Calculated properties

ordered Sn0.375Si0.125Ge0.5 (R3) by LDA (remark: doubtful: it includes the strain energy of another functional's geometry) => mixing energy relative to Sn3Ge5 and Sn3Si5 in the R3 structure -3.772 meV per atom